{"formula": "cubic PaPd6Sn", "sg": "Fm-3m, #225", "case": "(111) slab", "xc": "DFT (r2SCAN)", "surface energy γ [J m-2]": 1.22}